With LAK on r2SCAN geometries, we obtain for an O atom (bonded to 3 Ga; 2.79 Å from the defect) at interstitial H (charge -1; as a hydroxyl; nearest metals Ga at 2.6 Å, Ga at 2.6 Å, Ga at 2.7 Å, Ga at 2.8 Å and Ga at 3.0 Å) in a-In-Ga-O (cation ratio In:Ga = 1:5) (remark: such values missed their lab check; a learned potential made the glass; metals trap two of the electrons, and in HSE06 such forms are almost never as stable as charge +1; includes a lasting rearrangement of the glass) an oxygen-17 quadrupolar coupling C_Q of 5.71 MHz.

Calculations on an O atom (bonded to 4 In; 2.64 Å from the defect) at an O vacancy (charge 0; the missing O was bonded to 3 In and 1 Zn; nearest metals In at 2.0 Å, In at 2.1 Å, Zn at 2.5 Å, In at 2.7 Å and Zn at 2.9 Å) in amorphous In-Ga-Zn oxide (In:Ga:Zn = 3:1:1) with HSE06 on r2SCAN geometries (remark: such values missed their lab check; a learned potential made the glass; it may ionize in a larger cell; the sign means little, as η is near 1) yield an oxygen-17 quadrupolar coupling C_Q of 3.06 MHz.

Calculations on the vacancy–W complex (V<sub>Zn</sub>–W<sub>In</sub>) in GaInO<sub>4</sub>Zn (space group P2/m) (Ga and Zn ordered in rows, charge 0, spin 1/2, on the In site with 6 O at a mean 2.19 Å, about C1 symmetry, nucleus: W with 7 O at 1.87 to 2.60 Å, part of the defect and with the most spin) with PBEsol on HSE06 geometries (remark: sensitive to the k-mesh) yield a ∫(ρ↑ − ρ↓) dV over the atom's Voronoi cell of 0.599 electrons.

With r2SCAN + T-matrix, we obtain for a Fe interstitial in monoclinic HfO<sub>2</sub> (space group P2<sub>1</sub>/c) (q = +3, 3 unpaired spins) (remark: not checked against measurements; the defect's scattering is probably a little low; a charged defect's resonance can depend on the cell's size; leaves out scattering by the defect's spin or reorientation; the host's anharmonic force constants fit less well than usual) a lowest frequency of resonant phonon scattering, identified from phase shifts, sharp or broad of 4.6 THz.

Calculations on hydrolysis of Si(CH<sub>2</sub>Cl)(CH<sub>3</sub>)<sub>2</sub>-OSiH<sub>3</sub> at the Si-O bond by H2O with H<sub>3</sub>PO<sub>4</sub> as helper, in water (cluster model of a silylated oxide or low-k film) (3 more waters included explicitly, 1 mol dm⁻³ etchant, proceeds directly with no adduct) with ωB97M-V/SMD//B3LYP-D4 (remark: this method missed its lab check) yield a Gibbs free energy of the reactant complex relative to the separated reactants at 25 °C of 23.6 kJ mol⁻¹, a ΔG‡ relative to separated reactants (Si-O forming, Si-O breaking, 4 H transfers, 25 °C) of 103.6 kJ mol⁻¹ and a free energy of the product complex with respect to the isolated reactants at 25 °C of 36.9 kJ mol⁻¹.

With r2SCAN on r2SCAN+rVV10 geometries, we obtain for an Al atom (bonded to C and 2 Cl, and to 3 O of the surface) of intact adsorbed AlMeCl2 on bare α-Al2O3(0001) (coverage 0.73 per nm²) a Bader charge on Al in the ground state of 2.46 e, a Q<sub>Bader</sub> of Al (final state, incl. core-hole charge) of 2.64 e and an adsorbate Bader electron gain in the core-hole state (overstates charge transfer) of 0.32.

Calculations on the etch step (*N)SiF3 + Cl(g) → *N• + SiClF3(g) (Cl• breaking the last Si-N back bond, from the Si side; once the site has reacted with 2 HF) on amorphous Si3N4 with 4.3 F and 4.3 NH per nm² (site with one Si atom initially bonded to three F (1.57, 1.58, 1.58 Å) and one N (1.67 Å), 1.16 nm² surface cell) with rev-vdW-DF2//r2SCAN+rVV10 (remark: r2SCAN+rVV10 missed its lab check on barriers; a higher saddle may lie on the way; its edge-sharing tetrahedra may be unusually reactive; one patch of a glass that a learned potential made; one site of one small amorphous model; semilocal DFT tends to lower or remove radicals' barriers; the product is barely a minimum; the surface is metastable, as it has a lower form) yield a reverse barrier from the adsorbed products of 0.00 eV.

With DD-PBE0 on HSE06 geometries, we obtain for substitutional Pt in Ge (at the measured lattice, charge -1, spin 1/2, about Cs symmetry, nucleus: Ge with 4 Ge at 2.45 Å, 6.2 Å from the atom with the most spin, mean of 2 alike) (remark: sensitive to the k-mesh) a ∫(ρ↑ − ρ↓) dV over the atom's Voronoi cell of 0.035 electrons.

With r2SCAN ΔSCF on HSE06 geometries, we obtain for an added F atom (bonded to 2 Al at 1.89 to 1.90 Å and 1 In at 2.40 Å; 0.7 Å into the amorphous Al2O3 from the interface) at an O vacancy with added 2 F (charge 0; 0.5 Å into the amorphous Al2O3 from the interface) in a stack of a-Al<sub>2</sub>O<sub>3</sub> on a-InGaZnO<sub>4</sub> (remark: atoms' shifts narrowly missed their lab check; one small model of the interface; includes a wider rearrangement of the stack; atoms move off their sites) a core-level F 1s binding energy (on a scale that puts the mean O 1s line of the amorphous Al2O3 at 531 eV, calibrated to one measured line of each element) of 686.21 eV.

Calculations on HF-mediated Al–As bond scission in the AlAs model cluster Al(OH)<sub>2</sub>(H<sub>2</sub>O)-AsH<sub>2</sub> in water (with 3 extra explicit water molecules and 1 M etchant, route where the new group first attaches to the metal) with ωB97M-V/SMD//B3LYP-D4 (remark: this method missed its lab check; includes the metal's uptake of water; the metal may hold too few waters) yield a Gibbs free energy of the reactant complex relative to the separated reactants at 25 °C of -11.0 kJ mol⁻¹, a free energy of TS1 with respect to the isolated reactants at 25 °C (Al–F formation with 2 H transfers) of 18.1 kJ mol⁻¹, a Gibbs free energy at 25 °C of intermediate Int1 (after the metal binds a new ligand other than water, before bond cleavage) referenced to the infinitely separated reactants of -46.3 kJ mol⁻¹, a Gibbs free energy of TS2 (2 H transfers) relative to the separated reactants at 25 °C of 6.3 kJ mol⁻¹, a relative Gibbs energy ΔG of INT2 (bond uncleaved, incoming non-water group bound to the metal, 25 °C, separated reactants as zero) of -61.8 kJ mol⁻¹ and a Gibbs free energy of TS3 (Al-As bond cleavage) relative to the separated reactants at 25 °C of -60.1 kJ mol⁻¹.

Calculations on a ferroelectric o-phase (Pca21) ZrO<sub>2</sub> (001) layer between two grounded W (110) contacts (8 cation planes thick, bcc W strained to fit the film, abrupt single-domain model, polarization counted from cubic fluorite, with 1/2 F added for each outermost cation at its top interface, polarized away from the top interface) with r2SCAN+rVV10 (remark: not checked against measurements) yield a Δ(E<sub>CBM</sub> − E<sub>F</sub>) at the top interface relative to the stoichiometric termination of -0.28 eV.

Calculations on interstitial S in the subsurface of Si/Ti-terminated Ti<sub>5</sub>Si<sub>3</sub>(0001) (energetically most favourable site 2.15–4.3 Å into the slab, at 2.1 S atoms per square nanometre) with r2SCAN+rVV10 on rescaled rev-vdW-DF2 geometries (remark: the same calculation in rev-vdW-DF2 missed its lab check on pure metals; the slab may have a lower magnetic state) yield an absorption energy E<sub>abs</sub> (S from gaseous H<sub>2</sub>S minus H<sub>2</sub>, negative values exothermic) of -3.10 eV and an E<sub>rel</sub> with respect to S_ads of 0.17 eV.